{"compound": "interstitial C near the interface of amorphous Al2O3 on amorphous InGaZn4O7", "system": "0.1 Å into the amorphous Al2O3 from interface 2, bonded to 2 O + 1 Zn at charge +3, bonded to 1 Ga + 1 O + 1 Zn at charge 0", "method": "HSE06 hybrid DFT", "remark": "one site in one model; includes a wider rearrangement of the stack; the defect moves or rebonds away from this site; this method missed its lab check", "effective correlation energy U (charge +2) [eV]": 4.23, "effective correlation energy U (charge +1) [eV]": -1.96}
{"compound": "4H-SiC", "space_group": "P63mc", "system": "Si on C's site next to Si on C's site, 4H polytype, charge +2, Cs symmetry, local vibrational mode: the 2nd highest of 3, mostly of atoms other than the defect's Si, in a phonon gap", "method": "PBEsol at r2SCAN's lattice", "remark": "its lab check passed, but had no case like this", "harmonic wavenumber [cm-1]": 641}
{"compound": "initially clean Ge(100)-p(2×2) (asymmetric dimers) with 1.6 F/nm² added", "system": "recoil ejection of GeF from the surface, whole GeF group kicked along the outward surface normal, 3 Ge–Ge bonds to the surface, group's Ge atom 1.68 Å below the topmost atom, 1.28 nm² cell, 0 K", "method": "r2SCAN molecular dynamics", "remark": "not checked against measurements", "outward kinetic energy left to the GeF once it has escaped (estimated after a recoil of 5.713 eV) [eV]": 0.09, "outward kinetic energy left to the GeF once it has escaped (estimated after a recoil of 6.692 eV) [eV]": 1.39}
{"compound": "surface reaction Ti(CH3)Cl3* + SiH3* → Ti(CH3)Cl2* + SiH3Cl* on an Si/Ti-terminated (131) slab of the C54 polymorph of TiSi2 (axes a < b < c)", "method": "harmonic transition-state theory on RPBE//rev-vdW-DF2", "remark": "the barrier may be too low, as DFT didn't follow the whole path", "log10 of the forward rate constant in s⁻¹ (200 °C, per site at unit coverages)": -3.0, "log10 of the forward rate constant in s⁻¹ (300 °C, per site at unit coverages)": -0.1, "log10 of the forward rate constant in s⁻¹ (400 °C, per site at unit coverages)": 1.9, "log10 of the backward rate constant in s⁻¹ (300 °C, per site at unit coverages)": -1.7}
{"compound": "bare monoclinic ZrO2(-111)", "system": "surface O atom (bonded to 3 Zr, and to Si of the adsorbate; 0.4 Å below the adsorbate-free surface's top heavy atom) beside intact adsorbed SiHCl3, coverage 0.75 per nm²", "method": "r2SCAN+rVV10", "remark": "at best metastable, as a reacted form is lower", "shortest bond length O-Zr [Å]": 2.28, "longest bond length O-Zr [Å]": 2.44, "bond length O-Si (to the adsorbate) [Å]": 1.70}
{"compound": "regular Ge-Si bond near the SiO2/Ge(001) interface", "system": "a-SiO2 side, 0.2 Å from interface 2, local coordination 2 Ge + 1 O + 1 Si", "method": "TASK", "remark": "one site in one model; one charge is only metastable; includes a wider rearrangement of the stack; the defect moves or rebonds away from this site; not converged with the cell's size; the same calculation in HSE06 missed its lab check", "transition level above valence band of Ge (+2/+1) [eV]": -0.42}
{"compound": "initially bare α-MoO3(010), after replacing 0.8 O per nm² by S", "system": "1.29 nm² surface cell", "method": "r2SCAN+rVV10", "remark": "from a provisional projection; the slab may be too thin", "mean S-Mo ICOHP (added S bonded to 1 Mo) [eV]": -8.02, "mean S-Mo bond order ICOBI (added S bonded to 1 Mo)": 2.06}
{"compound": "reaction CNH2* → NH2* + C* on Al/Cu-terminated η2-CuAl(001) (axes b < c < a)", "method": "rev-vdW-DF2", "remark": "not checked against measurements", "reaction energy (each species adsorbed separately) [eV]": -0.88}
{"compound": "bare α-quartz SiO2(0001) surface closed by Si–O–Si bridges", "system": "C atom (in C3H8N; bonded to 2 H, C and N) of the adsorbed product of the step Hf(NEtMe)4 → Hf(NEtMe)3* + NEtMe*, adsorbed at a surface density of 0.70 × 10¹⁴ per cm²", "method": "r2SCAN on r2SCAN+rVV10 geometries", "remark": "the product may have lower forms", "Bader charge of C (ground state) [e]": 0.17, "Bader charge of C (with the core hole, counting its charge) [e]": -0.78, "adsorbate's gain of Bader electrons with the core hole (which overstates the charge transfer)": 0.12}
{"compound": "MoSSe/MoSSe bilayer whose lower layer has its Se side up and upper layer its Se side down (S-Mo-Se then Se-Mo-S from the bottom), sliding from AbA BcB to AbA CaC", "system": "layers pressed together at 2 GPa, registry given from bottom to top, anions as capital letters", "method": "rev-vdW-DF2", "remark": "not checked against measurements; sensitive to the choice of valence shells", "energy of a shear domain wall (Frenkel-Kontorova model) [eV/nm]": 1.201, "energy of a tensile domain wall (Frenkel-Kontorova model) [eV/nm]": 1.927, "width of a tensile domain wall (Frenkel-Kontorova model) [nm]": 4.73}
{"compound": "amorphous GeSe", "system": "reaction Ge-Ge + HF → Ge-F + H-Ge of one molecule with one Ge-Ge bond, at one 2.62 Å bond picked for a low transition state, with the attacked Ge bonded to 2 Se and 2 Ge, and the leaving Ge to 1 Se and 2 Ge at angles of 81° and 101° to the bond, with the molecule beside it, before it reacts", "method": "r2SCAN+rVV10", "remark": "a learned potential made the glass", "distance from the attacked Ge to the leaving Ge [Å]": 2.63, "distance from the attacked Ge to the molecule's F [Å]": 2.62, "distance from the molecule's F to the transferred H [Å]": 1.01, "distance from the leaving Ge to the transferred H [Å]": 3.39}
{"compound": "rutile stannic oxide", "space_group": "P42/mnm", "system": "technetium substituting for tin, N↑ − N↓ equivalent to 1 μB at q = +2 and 2 μB at q = +1", "method": "r2SCAN meta-GGA", "remark": "such barriers missed their lab check, and real ones can be far lower", "classical capture barrier from the configuration-coordinate curves (electron capture at charge +2) [eV]": 0.22, "Marcus capture barrier (electron capture at charge +2) [eV]": 0.24, "classical capture barrier from the configuration-coordinate curves (hole capture at charge +1) [eV]": 0.04, "Marcus capture barrier (hole capture at charge +1) [eV]": 0.04}
{"compound": "Si (silicon)", "system": "carbon at an interstitial site, N↑ − N↓ equivalent to 0 μB at q = 0 and 1 μB at q = -1", "method": "DD-r2SCAN", "remark": "such values missed their lab check", "relaxation energy (charge 0, from the geometry of charge -1) [eV]": 0.17, "Huang Rhys factor (charge 0, from the geometry of charge -1)": 7.4, "effective phonon energy (charge 0, along the 0/-1 configuration coordinate) [meV]": 23, "relaxation energy (charge -1, from the geometry of charge 0) [eV]": 0.07, "Huang Rhys factor (charge -1, from the geometry of charge 0)": 3.3, "effective phonon energy (charge -1, along the 0/-1 configuration coordinate) [meV]": 20}
{"compound": "AlN (aluminum nitride)", "system": "complex of titanium substituting for aluminum and zinc substituting for aluminum, charge +1, spin 1/2, about Cs symmetry, nucleus: N with 3 Al at 1.85 to 1.88 Å and 1 Zn at 1.95 Å, 3.29 Å from the atom with the most spin, mean of 2 alike", "method": "r2SCAN on HSE06 geometries", "quadrupole coupling eQVzz/h of ¹⁴N [MHz]": 1.20, "net spin on the atom (in its Voronoi cell) [electrons]": 0.076}
{"compound": "α-aluminium oxide", "space_group": "R-3c", "system": "complex of silicon substituting for aluminum and yttrium substituting for aluminum, q = 0, S = 1/2, approximately C3 symmetry", "method": "DD-PBE0 on HSE06 geometries", "remark": "this charge is never the stable one", "net spin on all the Al atoms [electrons]": 0.02, "net spin on all the O atoms [electrons]": 0.43, "net spin on all the Si atoms [electrons]": 0.49, "net spin on all the Y atoms [electrons]": 0.06}
{"compound": "short-circuited Ru(0001)/Pca2_1-Hf0.5Zr0.5O2(111)/Ru(0001) heterostructure", "system": "6 cation planes thick, ordered alloy, hcp Ru strained to fit the film, abrupt single-domain model, polarization counted from cubic fluorite, with In in place of all the outermost cations and 1/2 O removed for each outermost cation at its top interface, polarized away from the top interface, planes counted from the interface that the polarization points away from", "method": "r2SCAN+rVV10", "remark": "not checked against measurements", "out-of-plane polar cation-anion offset in cation plane 2 [Å]": 0.12, "out-of-plane polar cation-anion offset in cation plane 3 [Å]": 0.14, "out-of-plane polar cation-anion offset in cation plane 4 [Å]": 0.15, "out-of-plane polar cation-anion offset in cation plane 5 [Å]": 0.14, "out-of-plane polar cation-anion offset in cation plane 6 [Å]": 0.19}